{"compound": "Si0.5Ge0.5(100)(2×1) with two H per dimer (one on each atom)", "system": "etch step (*Ge)(*Si)Si(OH)2 + H2O(g) → (*Ge)Si(OH)3 + *SiH (H2O breaking the Si-Si back bond; once the site has reacted with 1 H2O), at the Si that starts bonded to O at 1.64, O at 1.65, Si at 2.36 and Ge at 2.41 Å, whose 2.36 Å bond breaks, 1.22 nm² cell", "method": "r2SCAN+rVV10", "remark": "one random arrangement of the alloy", "length of the new Si-O bond in the product [Å]": 1.64, "length of the new Si-H bond in the product [Å]": 1.49}
{"compound": "an isolated pair of neutral Y and Sn atoms", "system": "lowest electronic state found, head-on collision, by centre-of-mass energy", "method": "scalar-relativistic PBE0", "remark": "not checked against measurements", "distance of closest approach (at 1000 eV) [Å]": 0.696, "distance of closest approach (at 3000 eV) [Å]": 0.4899}
{"compound": "bare NiSi(010), in the setting Pnma, whose b is the shortest axis", "system": "surface Si atom (bonded to 4 Ni and Si, and to Si of the adsorbate; 0.1 Å above the adsorbate-free surface's top heavy atom) beside reacted SiH3Cl (split into SiH3 (on Ni and Si) and Cl (on Si)), coverage 0.89 per nm²", "method": "r2SCAN+rVV10", "remark": "the thin slab distorts; the surface is metastable, as it has a lower form; other products may be lower", "shortest bond length Si-Ni [Å]": 2.28, "longest bond length Si-Ni [Å]": 2.64, "bond length Si-Si [Å]": 2.48, "bond length Si-Si (to the adsorbate) [Å]": 2.34}
{"compound": "gas-phase dissociative electron attachment e⁻ + SiMe3(NHMe) → SiMe3⁻ + NHMe", "method": "r2SCAN-D4//ωB97X-D3(BJ)", "remark": "not checked against measurements", "thermochemical threshold energy at 0 K [eV]": 3.32}